DFT results

With DFT-r2SCAN, we obtain for a monoclinic Al3Cu2Sr4(010) slab [C2/m] (8.0 Å slab) a DOS near E_F (about ±0.2 eV) of 0.614 states/eV per atom.

With DFT-r2SCAN, we obtain for hexagonal CoGaY [P-62m] a DOS near E_F (about ±0.2 eV) of 0.806 states/eV per atom.

With r²SCAN+D3(BJ)-ATM, we obtain for a rhombohedral Cu2Mg4Zn(0001) slab [R-3m] (14.1 Å slab) a DOS near E_F (about ±0.2 eV) of 0.349 states/eV per atom.

Calculations on an orthorhombic BaCo2Ga5(100) slab [Immm] (6.1 Å slab) with DFT-HSE06 yield a DOS near E_F (about ±0.2 eV) of 0.366 states/eV per atom.

With DFT-PBEsol, we obtain for a tetragonal Hf4InSn(101) slab [P4/mcc] (4.3 Å slab) a DOS near E_F (about ±0.2 eV) of 1.359 states/eV per atom.

With DFT-r2SCAN, we obtain for a monoclinic Ba4PPt(001) slab [C2/c] (12.7 Å slab) a DOS near E_F (about ±0.2 eV) of 0.848 states/eV per atom.

Calculations on tetragonal GeRu2SiY [I4mm] with DFT-PBEsol yield a DOS near E_F (about ±0.2 eV) of 0.540 states/eV per atom, a Hill-averaged shear modulus G_H of 72.58 GPa, an aggregate Young's modulus Y (VRH) of 188.4 GPa, a C11 of 247.0 GPa, a C12 of 112.3 GPa and a C13 of 113.0 GPa.

With vdW-DF-cx, we obtain for a film with its surfaces parallel to the (110) planes of Cu2La (thickness ~13 Å, Au replacing the outermost Cu atoms) a DOS near E_F (about ±0.2 eV) of 0.678 states/eV per atom.

Calculations on the (100) surface of TlSe-type InGaSe2 [I4/mcm] (12.1 Å film) with DFT (LDA) yield a DOS near E_F (about ±0.2 eV) of 0.157 states/eV per atom.

With DFT (LDA), we obtain for orthorhombic GeSiTi [Fdd2] a DOS near E_F (about ±0.2 eV) of 0.378 states/eV per atom.

Calculations on the (110) surface of HfZr3N4 [P4/mmm] (6.8 Å film) with DFT-r2SCAN yield a DOS near E_F (about ±0.2 eV) of 0.320 states/eV per atom.

With r²SCAN+rVV10, we obtain for a monoclinic IrV9(010) slab [C2/m] (8.4 Å slab) a DOS near E_F (about ±0.2 eV) of 1.153 states/eV per atom.

With DFT-r2SCAN, we obtain for the (100) surface of HfCuGeSi [P4/nmm] (11.1 Å film) a DOS near E_F (about ±0.2 eV) of 0.413 states/eV per atom.

Calculations on a tetragonal AuGa3Sc4(110) slab [P4/mmm] (11.8 Å slab) with DFT-r2SCAN yield a DOS near E_F (about ±0.2 eV) of 0.704 states/eV per atom.

With DFT (LDA), we obtain for a tetragonal AlInMg(100) slab [P4/nmm] (6.2 Å slab) (remark: doubtful) a DOS near E_F (about ±0.2 eV) of 0.445 states/eV per atom.

Calculations on a film with its surfaces parallel to the (10-11) planes of Au3Ba4 (thickness ~9 Å, La replacing the outermost Ba atoms) with BLYP yield a DOS near E_F (about ±0.2 eV) of 0.926 states/eV per atom.

Calculations on a hexagonal C2TiV(11-20) slab [P63/mmc] (7.4 Å slab) with DFT-PBEsol yield a DOS near E_F (about ±0.2 eV) of 0.552 states/eV per atom, a spin polarisation near the Fermi level of 40.30 % and a maximum local spin moment of 0.654 μ_B.

With DFT-HSE06, we obtain for tetragonal Ag2ScY3 [P4/mmm] a DOS near E_F (about ±0.2 eV) of 0.799 states/eV per atom.

Calculations on the (110) surface of ZrPtIn [F-43m] (9.0 Å film) with SG4 yield a DOS near E_F (about ±0.2 eV) of 1.144 states/eV per atom.

With DFT-r2SCAN, we obtain for a trigonal BLa2Pd6(0001) slab [P-3m1] (21.2 Å slab) a DOS near E_F (about ±0.2 eV) of 0.337 states/eV per atom.

With MS-PBEl, we obtain for Zr3PtNi2Zn3 [P-62m] a DOS near E_F (about ±0.2 eV) of 0.675 states/eV per atom.

With HISS, we obtain for a film with its surfaces parallel to the (110) planes of Au8Sb (thickness ~13 Å, Pd replacing the outermost Au atoms) a DOS near E_F (about ±0.2 eV) of 0.242 states/eV per atom.

With vdW-DF3-opt2, we obtain for a monoclinic GeLaPtSi(110) slab [P21/m] (9.0 Å slab) a DOS near E_F (about ±0.2 eV) of 0.562 states/eV per atom.

With DFT-HSE06, we obtain for the (110) surface of MgHfNiZn [F-43m] (6.7 Å film) a DOS near E_F (about ±0.2 eV) of 0.536 states/eV per atom.